Ag2 Cr3 S5 Se1 Te1 (P3, no. 143) was studied in GGA-PBEsol, where its magnetic moment equals 0.17 μB per atom.

Within DFT-LDA, the (0001) surface of hexagonal Gd2O3 (P-3m1) (5.8 Å film) is found to have a magnetic moment of 2.80 μB per atom.